compound; symmetry; case; theory; remark; result; observed
CuHg2InSe4; I-42m; temperature: 300; Boltzmann equation in the hybrid HSE06; k-mesh untested; "average κL at room temperature (HSE06, BTE) 1.47 W m⁻¹ K⁻¹; LTC in the most thermally resistive direction at room temperature from the phonon Boltzmann equation at the HSE06 level 1.17 W m⁻¹ K⁻¹; κL,max/κL,min at room temperature (HSE06, BTE) 1.39"; -
CuGeNd3S7; P6_3; -; r2SCAN; 4f moments left out; magnetization M 0.00 μ_B/atom; -
EuLu2O4; Pnma; -; r2SCAN, with HSE06's ε∞; -; top of the phonon spectrum at Γ with the LO–TO correction applied 619 cm^-1; -
Ga6Sc5Zr5; Amm2; -; r2SCAN; -; magnetization M 0.00 μ_B/atom; -
α″-Fe8N; -; -; r2SCAN; -; magnetization M 2.34 μ_B/atom; saturation moment per atom 2.13 μB (α′, body-centred tetragonal)
HfNbP; P-62m; -; r2SCAN; -; "modulus of rigidity (G) 84 GPa; Young's modulus 218 GPa"; -
In5Sr; P6/mmm; -; r2SCAN; -; magnetization M 0.00 μ_B/atom; -
AuGe3Na; I4mm; -; r2SCAN; -; "crystal density 7.00 g cm⁻³; formation energy ΔEcp relative to the most competing phases 125 meV atom⁻¹; E_coh 3.30 eV per atom; DOS at EF 0.31 per eV per atom"; -
AlInMnS4; I-4; -; r2SCAN; -; "crystal density 3.32 g cm⁻³; formation energy ΔEcp relative to the most competing phases 25 meV atom⁻¹; E_coh 4.04 eV per atom"; -
monoclinic InVO4; C2/m; -; HSE06; -; magnetization M 0.00 μ_B/atom; -
InScTe3; R3m; -; HSE06; -; ΔHf -0.93 eV per atom; -
thortveitite-type O7Sc2Si2; -; -; r2SCAN; without LO-TO splitting; highest optical phonon frequency at Γ 1159 cm^-1; -
K3Sr3Zn; Imm2; -; r2SCAN; -; ΔHf 0.09 eV per atom; -
LaPd5; P6/mmm; (21-31)-oriented surface; PBEsol; -; surface energy γ 1.58 J/m2; -
Bi16O25; I-42m; -; r2SCAN; -; "crystal density 9.10 g cm⁻³; formation energy ΔEcp relative to the most competing phases 45 meV atom⁻¹; E_coh 3.84 eV per atom"; -
La4MgMo2O12; P-1; -; r2SCAN+U; -; bulk modulus K 145 GPa; -